Simulation summary

NH$_2$OH + SiH(SiH$_3$)$_2$(OSiH$_3$) → SiH(ONH$_2$)(SiH$_3$)(OSiH$_3$) + SiH$_4$ (in water), solutes in molecular (undissociated) form, 1 M in pure water, implicit solvation only by PBE0-D3(BJ)/SMD//B3LYP-D4 (remark: checked against only a few measurements) => Δ$_r$G(25 °C) -77.2 kJ/mol
bare MgO(100), ordered monolayer of the phosphonic acid C4H11O3P (R-PO(OH)2 → RPO3H* + H*, R = butyl, H* on a surface anion), 4.55 molecules per nm², 2 per cell by rev-vdW-DF2 (remark: this kind of calculation missed its lab check; such tilts were far too large; protons moved, so the layer isn't quite the equation's product; the molecules pull a cation off the surface, and may etch it) => average chain tilt angle with respect to the surface normal 39.5 deg
CH$_3$CH$_2$OH* → CH$_2$CH$_2$OH* + H* on Ru(0001) at a DMBD precoverage of 1.3 nm⁻², 1.59 nm² cell, dmbd: 2,3-dimethylbutadiene by optB88-vdW//rev-vdW-DF2 (remark: the same calculation in rev-vdW-DF2 missed its lab check on clean surfaces' barriers; the clean surface's cell may differ in width) => TS energy shift, covered minus clean surface, gas-referenced 0.13 eV
reaction AlCl₃* + CuI* → AlCl₃I* + Cu* on Al/Cu-terminated η2-CuAl(001) (axes b < c < a) by harmonic transition-state theory on r²SCAN+rVV10//rev-vdW-DF2 (remark: the same calculation in rev-vdW-DF2 missed its lab check on barriers; the barrier may be too low, as DFT didn't follow the whole path) => log10 of the forward rate constant in site⁻¹ s⁻¹ at 200 °C and unit coverages -6.2, log10 of the forward rate constant in site⁻¹ s⁻¹ at 300 °C and unit coverages -3.0, log10 of the forward rate constant in site⁻¹ s⁻¹ at 400 °C and unit coverages -0.7, log10(k$_{rev}$/s⁻¹) at 300 °C, per site at unit coverages 5.2
third intermediate in the aqueous cleavage of the Si-Si bond of Si(OH)3-SiF3 (a cluster model of silicon) by OH⁻, 3 further explicit waters, etchant at 1 mol/L, associative path; at this point: with the bond broken and a new group on the center by ωB97M-V/SMD//B3LYP-D4 => intrinsic atomic orbital (IAO) charge on the Si center 1.88 e, partial charge on the leaving silicon from intrinsic atomic orbital analysis 1.03 e
β-Si$_3$N$_4$(0001) with surface densities of 6.0 nm⁻² for NH$_2$ and 6.0 nm⁻² for NH, band of the antisymmetric deformation of CH3 bonded to C (4 modes per cell) at the reacting site after the step Ru(dmbd)(CO)3 → Ru(dmbd)(CO)2* + CO (dmbd = 2,3-dimethylbutadiene), A$_{cell}$ = 1.5 nm² by PBEsol (remark: not checked against measurements; the product may have lower forms) => absolute IR intensity A per cell (E-field perpendicular to the surface) 9.8 km/mol
Ge(111), with one H on each top Ge atom, etch step (*Ge)SiCl3 + H2O(g) → *GeH + SiCl3(OH)(g) (H2O breaking the last Si-Ge back bond), 1.25 nm² cell by r²SCAN+rVV10 => zero-point vibrational energy (ZPVE) correction to the barrier height from the adsorbed state -0.03 eV, ΔZPE (separated reactants → TS) 0.00 eV, ZPE correction to the reactant adsorption energy 0.03 eV, vibrational zero-point energy of the separated products relative to that of the separated reactants -0.02 eV
diffusion of the pair of substitutional Ta and a vacancy on Ti sites along the (011) twin boundary in C54 TiSi2, with a the shortest axis and c the longest by PBEsol (remark: not checked against measurements; a path might leave an antisite behind) => E$_m$ along [100] 4.75 eV, minimum migration barrier over directions, relative to the bulk value -0.75 eV, migration barrier in the easiest direction minus the bulk's, plus the segregation energy -1.03 eV
HfO$_2$ with an amorphous structure, reaction Hf-O + H2S → Hf-SH + H-O of one molecule with one Hf-O bond, lowest identified by screening such bonds by r²SCAN on r²SCAN+rVV10 geometries (remark: the same calculation in r2SCAN+rVV10 missed its lab check on reaction energies; a learned potential made the glass; the search is unsure in glasses with a metal; the attacked bond doesn't fully break) => E(product) − E(empty glass) − E(free molecule) 0.53 eV
monoclinic ZrO2 (P21/c), Al on Zr's site next to Cl on O's site, charge -1, spin 1/2, on the O site with 3 Zr at a mean 2.09 Å, about C1 symmetry, nucleus: Al with 5 O at 1.82 to 2.03 Å and 1 Cl at 2.33 Å, part of the defect, 4.64 Å from the atom with the most spin by PBEsol on HSE06 geometries (remark: the isotropic part lacks core polarization) => a$_{iso}$(²⁷Al) -0.17 MHz, b(²⁷Al) = (A$_∥$ − A$_{iso}$)/2 0.05 MHz
bixbyite In$_2$O$_3$, barium incorporated on the indium sublattice ($\mathrm{Ba_{In}}$), S$_6$ site of the In sublattice, net charge -1 by PBEsol (remark: rough, as an atom is too loosely held to be harmonic) => minimum principal value of the onsite force-constant tensor Φ$_{ii}$ of the barium atom 4.6 eV/Å², intermediate principal on-site spring constant k$_{mid}$ of barium 13.5 eV/Å², on-site force constant of Ba along the stiffest direction 13.5 eV/Å²
hydroxylated α-Al$_2$O$_3$(0001) surface with 15.3 bridging OH groups per nm², band of the wag of CH2 bonded to C and Ru (mixed with the bend of OH bonded to two Al; 2 modes per cell) at the reacting site after the step Ru(dmbd)(CO)3 → Ru(dmbd)(CO)2* + CO (dmbd = 2,3-dimethylbutadiene), A$_{cell}$ = 1.4 nm² by PBEsol (remark: not checked against measurements; the product may have lower forms) => absolute IR intensity A per cell (E-field perpendicular to the surface) 8.6 km/mol
Th diffusion along the Σ3(111)[1$\bar{1}$0] symmetric tilt GB in fcc Ir by r2SCAN (remark: this method missed its lab check) => segregation energy relative to the most stable site in bulk Ir (negative = favourable) -0.21 eV
reaction of [Cu(C$_2$H$_8$N$_2$)$_2$(H$_2$O)$_2$]²⁺ with C$_2$H$_8$N$_2$ in water to give [Cu(C$_2$H$_8$N$_2$)$_3$]²⁺ and 2 H$_2$O, ligand, in any protonation state: ethylenediamine by r²SCAN-D4/SMD//B3LYP-D4 with no outer waters (remark: the same calculation in ωB97M-V/SMD missed its lab check; the method's mean absolute error on like measurements is 10.1 log units) => lg K for complex formation at 25 °C 1.2
SiO$_2$ on the polar planes of GaN, added O atom (bonded to 3 Ga at 1.92 to 1.95 Å; 1.4 Å into the GaN from the interface at the Ga face (0001) of GaN) at an N vacancy with added O (charge -1; 1.4 Å into the GaN from the interface at the Ga face (0001) of GaN) in a stack by r²SCAN ΔSCF on HSE06 geometries (remark: atoms' shifts narrowly missed their lab check; one small model of the interface; includes this model's interface dipole) => O 1s core-level shift with respect to the mean binding energy in the interior of a-SiO$_2$ without the defect -1.07 eV
atomic H on the Ni-terminated δ-Ni2Si(100) surface, axes b < a < c, the most weakly bound atom of an adsorbed layer of 9.6 H atoms/nm² (5 per cell), with the others left on the surface, most stable site by rev-vdW-DF2 (remark: metastable, as a structure with two adatoms bonded lies lower) => H vib. freq. (fixed host, min. of 3 modes) 415 1/cm, wavenumber ν̃ of the second highest of three localised hydrogen vibrations in a static lattice 1095 1/cm, largest of the three hydrogen vibration frequencies in the rigid-lattice approximation 1530 1/cm
clean GaAs(110) surface, etch step (*As)2(*AsCl)GaCl → the surface without it + GaCl(g) (GaCl leaving; once the site has reacted with 1 Cl2), 1.35 nm² slab model by r²SCAN+rVV10 (remark: a structure isn't fully relaxed; it's only for a move to another site; the saddle may be that of another motion) => Ga-As distance at the transition state (a bond that the reaction breaks, shortest of 3) 3.00 Å, Ga-As distance at the transition state (a bond that the reaction breaks, longest of 3) 5.27 Å
Si(001) with an overlayer of Si$_4$O$_5$N$_2$, O atom (bonded to 2 Si at 1.64 to 1.65 Å with an angle of 153°; 2.5 Å from the defect's centre; 4.4 Å into the amorphous Si4O5N2 from the other interface) at a Si dangling bond (backed by two N and one O) with added OH (charge 0; 4.2 Å into the amorphous Si4O5N2 from the interface) in a stack by HSE06 (remark: one small model of the interface) => ground-state intrinsic atomic orbital charge q$_{IAO}$ of O -0.91 e
elementary step Mo(PF$_3$)$_6$* → Mo(PF$_3$)$_5$* + PF$_3$* on Mo(110) at an O precoverage of 6.8 nm⁻², lateral cell area: 1.75 nm² by rev-vdW-DF2 => Mo-P bond length in the transition state (breaking bond) 4.14 Å, imaginary frequency of the transition state (magnitude, rigid slab) 34 1/cm, net adsorbate charge at the transition state from Bader analysis -0.10 e, change in forward activation energy on including zero-point energy -0.05 eV
NH/TiN(111) (1 ML, bulk-continuation N sites), B atom (bonded to 3 F, and to N of the surface) of intact adsorbed BF3, θ = 1.08 nm⁻² by RPBE ΔSCF on r²SCAN+rVV10 geometries (remark: its lab check passed, but had no case like this; an idealized termination) => B 1s binding energy (referenced to the Fermi level, calibrated to one measured line) 193.30 eV
HBr-modified Si(100) (1.7 HBr nm⁻² added to the bare p(2×2) buckled-dimer surface), recoil ejection of SiBr from the surface, SiBr group with 3 Si–Si bonds to the solid and its Si at 2.08 Å below the outermost atom, launched as a whole along the outward normal, 1.18 nm² surface cell, T = 0 K by r2SCAN => average Si–Si bond distance to the substrate before the kick 2.37 Å, r(Si–Br) within the group, before the kick 2.25 Å, net Bader (AIM) charge on the group in the pre-recoil state -0.16 e
Zn adatom on a freestanding 2H-WSe$_2$ monolayer by rev-vdW-DF2 (remark: not checked against measurements) => neutral defect formation energy (hcp zinc reference) 0.95 eV
In-Zn-O in the amorphous phase (In:Zn at. ratio 2:1), O atom (bonded to 3 In and 1 Zn; 3.97 Å from the defect) at an O vacancy holding one H (charge +1; as H on metal; the missing O was bonded to 3 In and 1 Zn; nearest metals In at 1.9 Å, In at 2.3 Å, In at 2.3 Å, Zn at 2.7 Å and In at 3.3 Å) by r2SCAN (remark: such values missed their lab check; a learned potential made the glass; the sign means little, as η is near 1) => nuclear quadrupole coupling constant C_Q of ¹⁷O 2.00 MHz, asymmetry parameter η of the electric field gradient tensor 0.90
Σ7(321)[$\bar{1}$11] symmetric tilt GB of CsCl-type RuAl with Ni replacing Ru, with 1.0 solute atoms per square nanometre by LAK + Landauer transport (remark: the same calculation in r2SCAN missed its lab check on pure metals' clean boundaries; may not be converged) => change in specific resistance relative to the clean grain boundary -0.21 fΩ m², AR 0.974 fΩ m², mean electron reflection probability 57.1 %, Landauer conductance per unit area 0.5855 ×10¹⁵ S/m²
uncovered (111) face of rhodium, C atom (in C5H5Ru; bonded to H, 2 C and Ru; one of 5 alike) of reacted RuCp2 (split into C5H5Ru (on Rh) and C5H5 (on Rh)), θ = 1.01 nm⁻² by r²SCAN on r²SCAN+rVV10 geometries (remark: other products may be lower) => Bader atomic charge q(C) in the electronic ground state -0.13 e, Bader charge on C in the core-hole state, including the charge of the hole -1.24 e, Bader electron gain ΔN of the adsorbate in response to core ionization (overestimates the transferred charge) 0.87
NaCl (Fm-3m), in tension along [100], other stresses relaxed by RPBE (remark: past the first instability in r2SCAN) => tensile Cauchy stress σ at a strain of 10.6% 1.55 GPa, tensile Cauchy stress σ at a strain of 11.2% 1.58 GPa, tensile Cauchy stress σ at a strain of 11.9% 1.59 GPa, tensile Cauchy stress σ at a strain of 12.5% 1.60 GPa, tensile Cauchy stress σ at a strain of 13.1% 1.61 GPa, tensile Cauchy stress σ at a strain of 13.8% 1.62 GPa
1T-HfS2 (P-3m1), Re on Hf's site by r²SCAN+rVV10 (remark: the spin is unsure) => unpaired-spin count for q = +2 1, unpaired-spin count for q = +1 2, unpaired-spin count for q = 0 3, unpaired-spin count for q = -1 2, unpaired-spin count for q = -2 1, on-site magnetic moment of Re in the +2 charge state, integrated over the PAW sphere 1.15 μB
single Hf atom on free-standing monolayer 1H-MoSe$_2$ with a V_MoSe6 vacancy complex (one Mo and its six Se neighbours missing) by HSE06+rVV10 on r²SCAN+rVV10 geometries (remark: the same calculation in r2SCAN+rVV10 missed its lab check; the empty opening is metastable) => E$_{sheet}$ + E$_{free}$ atom − E$_{sheet}$+atom at the most stable site 9.17 eV, ΔE$_{TS}$ for atom permeation, referenced to the gas-phase atom -8.57 eV, most favorable site energy, adatom on the perfect sheet as reference -6.96 eV, saddle-point energy for permeation through the sheet, relative to an adatom on the pristine sheet -6.36 eV
Ga-Zn-O in the amorphous phase (Ga:Zn at. ratio 5:1), O atom (bonded to 2 Ga and 1 Zn; 2.82 Å from the defect) at an O vacancy with one H 2.2 Å away (charge -1; as H on metal; the missing O was bonded to 2 Ga and 1 Zn; the metals nearest to the vacant site are Ga at 1.4 Å, Ga at 1.6 Å, Zn at 2.4 Å, Ga at 2.7 Å and Zn at 3.1 Å) by LAK on r²SCAN geometries (remark: such values missed their lab check; a learned potential made the glass; metals trap two of the electrons) => nuclear quadrupole coupling constant C_Q of ¹⁷O 5.11 MHz
H$_2$O$_2$ + SiH$_2$(OH)(GeH$_3$) → H$_2$O + SiH(OH)$_2$(GeH$_3$) (in water), solutes in molecular (undissociated) form, 1 M in pure water, implicit solvation only by ωB97M-V/SMD//B3LYP-D4 (remark: checked against only a few measurements) => Δ$_r$G(25 °C) -437.7 kJ/mol, reaction electronic energy -455.9 kJ/mol
Bi3SbTe6 (R-3m), Br on Te's site, an ordered alloy, on the 3a site with 6 Bi neighbours at a mean 3.26 Å by DD-RSH-CAM => r$_{min}$(Br–Bi), charge state q = +1 3.33 Å, bromine displacement from the lattice site in the +1 charge state 0.00 Å
amorphous In-Ga-Zn oxide (In:Ga:Zn = 2:3:1), O atom (bonded to 1 In and 2 Ga at 1.82 to 2.12 Å), defect-free, quenched sample 5 by r2SCAN (remark: such values missed their lab check; a learned potential made the glass) => nuclear quadrupole coupling constant C_Q of ¹⁷O 5.27 MHz, asymmetry parameter η of the electric field gradient tensor 0.38